Calculated properties

When ordered Rb₀.₅Li₀.₅TaO₃ in Amm2 is calculated with DFT-PBE, the volume is 13.1 Å³ per atom.
We ran r²SCAN+SOC on Ti₄HfCN₄ in R3m (biaxially strained by -2.25% in the (0001) plane) and found that its volume is 9.8 Å³ per atom.